DFT results

According to r2SCAN, a Zn atom (bonded to 4 O at 1.86 to 2.38 Å) in low-density amorphous structure of InGaZnO4 at 5.24 grams per cubic centimetre (defect-free, melt-quenched sample 3) (remark: such values missed their lab check; a learned potential made the glass) has a C_Q(⁶⁷Zn) of 42.4 MHz and an asymmetry parameter of the nuclear quadrupole interaction of 0.46.
At the r2SCAN level, a Zn atom (bonded to 4 O; 2.83 Å from the defect) at interstitial H (charge -1; as H on metal; nearest metals Zn at 1.6 Å, Zn at 1.9 Å, Zn at 2.8 Å, Zn at 3.0 Å and In at 3.1 Å) in amorphous 2:1:3 indium-gallium-zinc oxide (remark: such values missed their lab check; a learned potential made the glass; the structure isn't a minimum in HSE06; usually not the lowest form at this charge) shows a C_Q(⁶⁷Zn) of 25.4 MHz and an asymmetry parameter of the nuclear quadrupole interaction of 0.47.
According to LAK on r²SCAN geometries, a Zn atom (neighbours O at 1.93, 2.00 and 2.01 Å; H at 1.65 Å; nearest metal Zn at 2.66 Å; 1.65 Å from the defect) at an O vacancy holding one H (charge -1; as H on metal; the missing O was bonded to 2 Ga and 1 Zn; nearest metals Ga at 1.6 Å, Ga at 1.7 Å, Zn at 2.1 Å, Zn at 2.6 Å and Zn at 3.5 Å) in amorphous Ga-Zn-O with Ga:Zn = 1:2 (remark: such values missed their lab check; a learned potential made the glass; metals trap two of the electrons, and in HSE06 such forms are almost never as stable as charge +1) has a C_Q(⁶⁷Zn) of 19.8 MHz and an asymmetry parameter of the nuclear quadrupole interaction of 0.58.
At the HSE06 on r²SCAN geometries level, a Zn atom (bonded to 4 O; 2.65 Å from the defect) at interstitial H (charge -1; as a hydroxyl; nearest metals Zn at 2.5 Å, Ga at 2.6 Å, Zn at 2.6 Å, Zn at 2.6 Å and In at 2.7 Å) in amorphous 3:1:2 indium-gallium-zinc oxide (remark: such values missed their lab check; a learned potential made the glass; it may ionize in a larger cell; metals trap two of the electrons, and in HSE06 such forms are almost never as stable as charge +1; includes a lasting rearrangement of the glass) shows a C_Q(⁶⁷Zn) of 14.7 MHz.